{"formula": "TlNiAlF6", "sg": "P312", "case": "+1.2% biaxial strain in the (0001) plane", "xc": "PBEsol+U", "hole conductivity effective mass (directional harmonic mean) [m_0]": 1.300, "maximum site-projected spin moment [Bohr magnetons]": 1.784, "E(ε) − E(0) [meV/atom]": 1.576, "direction-averaged in-plane stress σip (positive for tension) [GPa]": 1.282}